Simulation summary

| crystal | symmetry | case | method | distance between magnesium and its closest atom in the bulk, charge -2 [Å] | Löwdin charge of Mg in the bulk, charge state -2 [e] |
|---|---|---|---|---|---|
| hexagonal SiC | P6<sub>3</sub>mc, No. 186 | Mg_Si at a 90° Si-core Shockley partial on the (0001) basal plane, 4H polytype, Burgers vector 1/3⟨1-100⟩, line along ⟨11-20⟩, glide plane (0001), core structure: glide set, with the single-period reconstruction, one defect per 12.3 Å of line | r²SCAN | 2.08 | 1.58 |